Simulation summary

vdW-DF3-opt1 gives Ta4Ru5Zn (P4/mmm) (remark: doubtful: it includes the strain energy of another functional's geometry) an enthalpy of formation of -0.3 eV/atom. r2SCAN+D4 gives K$_{5}$RbBr$_{6}$ (Cm, monoclinic) an enthalpy of formation of -2.1 eV/atom. DFT (PBEsol) predicts that La$_{5}$PtZn$_{4}$ (P4/mmm, tetragonal) has an enthalpy of formation of -0.4 eV/atom. PET-OMAD-S (machine-learned potential) predicts that In$_{4}$Al$_{4}$As$_{5}$Sb$_{3}$ (Cm, monoclinic) has an enthalpy of formation of -0.2 eV/atom. hybrid DFT (HSE06) gives Ba2SrAu6 (P6/mmm) (remark: doubtful: it includes the strain energy of another functional's geometry) an enthalpy of formation of -0.7 eV/atom. vdW-DF3-opt1 gives Zn$_{2}$Sn$_{2}$PSb$_{3}$ (C2, monoclinic) (remark: doubtful: it includes the strain energy of another functional's geometry) an enthalpy of formation of 0.0 eV/atom. rVV10 predicts that MgVI4 (P2/m) has an enthalpy of formation of -1.1 eV/atom. PET-OMAD-S (machine-learned potential) gives NbMo2Se6 (Cm) (remark: doubtful: it includes the strain energy of another functional's geometry) an enthalpy of formation of -0.8 eV/atom. rMS-RPBEl gives Sn3Ge5S2Se4Te2 (I4mm) (remark: doubtful: it includes the strain energy of another functional's geometry) an enthalpy of formation of -0.1 eV/atom. DFT (PBEsol) gives In$_{2}$TeS (Pmn2$_{1}$, orthorhombic) an enthalpy of formation of -0.4 eV/atom. DFT (r2SCAN) predicts that SrCa$_{3}$FePtO$_{8}$ (Amm2, orthorhombic) has an enthalpy of formation of -2.3 eV/atom. DFT (r2SCAN) gives Au$_{4}$Ag$_{3}$In$_{2}$ (C2/m, monoclinic) an enthalpy of formation of -0.1 eV/atom. DFT (PBEsol) predicts that Ba$_{3}$SrRh$_{2}$H$_{10}$ (Pmm2, orthorhombic) has an enthalpy of formation of -0.6 eV/atom. DFT-LDA gives K$_{2}$HF (R$\bar{3}$m, rhombohedral) (remark: doubtful: it includes the strain energy of another functional's geometry) an enthalpy of formation of -1.5 eV/atom. DFT (r2SCAN) predicts that Sc5AgSeS7 (R3m) has an enthalpy of formation of -1.9 eV/atom. PET-OMat-S (machine-learned potential) gives CoPd$_{4}$Ni$_{4}$ (I4/mmm, tetragonal) an enthalpy of formation of 0.0 eV/atom.